1. tetragonal CaS·2H₂O [P4mm], compare: mixture: PBEsol volume in PBEsol 10.11 Å³ per atom, formation energy in PBEsol -1.322 eV per atom
2. LaNiC2 [Cc]: r2SCAN volume 13.8 Å³/atom
3. monoclinic FrFeF₃ [C2/c]: r2SCAN+U formation energy -2.69 eV/atom
4. perovskite CaHfS₃: r2SCAN calculated least direct gap 1.83 eV
5. hexagonal W₂MnFe₃ [P6₃/mmc]: r2SCAN with spin-orbit coupling, self-consistent self-consistent anisotropy constant K in r2SCAN -19.48 MJ/m³, self-consistent anisotropy energy per magnetic atom in r2SCAN -2.289 meV
6. monoclinic Ag₂ZnSe₂ [P2₁]: r2SCAN+rVV10 shear modulus 14 GPa, Young's modulus 39 GPa
7. orthorhombic PrMg₅Pt₃ [Amm2]: r2SCAN (remark: 4f levels left out) calculated band gap 0.00 eV
8. LaEuHf3N5 [R3m]: PBEsol, Reuss's bound at 300 K Reuss bulk modulus at 300 K by PBEsol 197.4 GPa
9. hexagonal MoNiAs₂ [P6₃/mmc], non-spin-polarized: r2SCAN density 8.34 g/cm³, cohesive energy 4.32 eV/atom, states at Fermi level 0.324 per eV per atom
10. Tl6TaVS8 [P-43m]: r2SCAN volume 28.2 Å³/atom
11. triclinic NaCoGeO₄ [P1̄], non-spin-polarized: r2SCAN bulk modulus 105 GPa
12. monoclinic Mn₇O₈ [C2]: r2SCAN+U net magnetic moment 0.33 μB/atom